{"formula": "MnZr₅As₃", "sg": "#193", "xc": "r2SCAN", "site moments (Mn) [μB]": 2.77, "site moments (As) [μB]": 0.05}